initially bare cubic TaN(100), after replacing 10.4 N per nm² by O, reaction N(surface) + H2O(g) + 1/2 H2(g) → O(surface) + NH3(g), surface area of 0.77 nm² per cell by r2SCAN+rVV10 (remark: not checked against measurements; a rebuilt layer, which a real surface needn't reach; the starting surface has a lower form) => cumulative average reaction energy up to this coverage, starting from zero -1.24 eV, coverage-averaged reaction energy, 7.8 nm⁻² → this coverage -1.46 eV
originally bare rutile-type SnO$_{2}$(110) slab with 7.0 O nm⁻² removed and 2 Cl added in place of each, reaction O(surface) + 2 HCl(g) → 2 Cl(surface) + H2O(g), surface area of 1.29 nm² per cell by rev-vdW-DF2//r2SCAN+rVV10 (remark: not checked against measurements; a rebuilt layer, which a real surface needn't reach; sensitive to the slab's thickness) => cumulative average reaction energy up to this coverage, starting from zero -0.83 eV, coverage-averaged reaction energy, 4.7 nm⁻² → this coverage 0.50 eV
Cl/Al(111) with 14.5 Cl atoms nm⁻² adsorbed on the originally clean surface, reaction 1/2 Cl2(g) → Cl(surface), surface area of 0.83 nm² per cell by r2SCAN+rVV10 (remark: this method missed its lab check; a rebuilt layer, which a real surface needn't reach) => cumulative average reaction energy up to this coverage, starting from zero -2.32 eV, coverage-averaged reaction energy, 10.9 nm⁻² → this coverage -2.26 eV
4H-SiC(0001), with one H on each top Si atom, after adsorbing 4.1 HF per nm², reaction HF(g) → HF(surface, split or whole), surface area of 0.98 nm² per cell by (RPA+rSE)@PBEsol//r2SCAN+rVV10 (remark: r2SCAN+rVV10 missed its lab check on metals; a rebuilt layer, which a real surface needn't reach; on the hexagonally stacked one of this polytype's two terraces) => cumulative average reaction energy up to this coverage, starting from zero -1.07 eV
initially bare α-Al2O3(0001), after replacing 0.7 O per nm² by 2 Cl each, reaction O(surface) + Cl2(g) → 2 Cl(surface) + 1/2 O2(g), 1.37 nm² cell by HSE06//r2SCAN+rVV10 (remark: not checked against measurements) => cumulative average reaction energy up to this coverage, starting from zero -1.01 eV
silicon (100)-(2×1) with a single hydrogen on each dimer atom, after 1.7 H per nm² are replaced by fluorine, reaction H(surface) + HF(g) → F(surface) + H2(g), surface area of 1.18 nm² per cell by HSE06//r2SCAN+rVV10 (remark: r2SCAN+rVV10 missed its lab check on metals) => cumulative average reaction energy up to this coverage, starting from zero -0.83 eV, coverage-averaged reaction energy, 0.8 nm⁻² → this coverage -0.83 eV
HBr-adsorbed anatase TiO$_{2}$(101) (2.6 HBr/nm², initially bare), reaction HBr(g) → HBr(surface, split or whole), surface area of 1.16 nm² per cell by r2SCAN+rVV10 (remark: not checked against measurements) => cumulative average reaction energy up to this coverage, starting from zero -1.28 eV, coverage-averaged reaction energy, 1.7 nm⁻² → this coverage -1.32 eV
H/Pd(111) with 7.6 H atoms nm⁻² adsorbed on the originally clean surface, reaction H(g) → H(surface), surface area of 0.79 nm² per cell by RPBE//r2SCAN+rVV10 (remark: r2SCAN+rVV10 missed its lab check; its electronic state is in doubt; r2SCAN+rVV10's magnetism here may be an artefact) => cumulative average reaction energy up to this coverage, starting from zero -2.63 eV